{"compound": "solid Fe(C10H14O2)(CO)3 (C10H14O2 has SMILES CC(=O)OC1=CCC(C)(C)C=C1)", "system": "molecular crystal, space group P21/c, 4 formula units per primitive cell", "method": "PBE0-D4//rev-vdW-DF2", "remark": "the same calculation in rev-vdW-DF2 missed its lab check on differences between like compounds", "E_sub (no ZPE or thermal corrections) [kJ mol⁻¹]": 91.0, "estimated sublimation enthalpy ΔH_sub at 298 K (static ΔE_sub − 2RT) [kJ mol⁻¹]": 86.0, "D4 contribution to ΔE_sub (static) [kJ mol⁻¹]": 98.1}
{"compound": "the reaction Ru(dmbd)(CO)3* → Ru(dmbd)(CO)2* + CO* on Ru(10-15) precovered with 5.9 CO per nm²", "system": "1.69 nm² cell, dmbd: 2,3-dimethylbutadiene", "method": "harmonic transition-state theory on RPBE//rev-vdW-DF2", "remark": "no saddle, and the path may rise further; may be too fast, as any rise to the separated fragments isn't counted", "log10(kf/s⁻¹) at 200 °C": 11.0, "log10(kf/s⁻¹) at 300 °C": 11.3, "log10(kf/s⁻¹) at 400 °C": 11.5}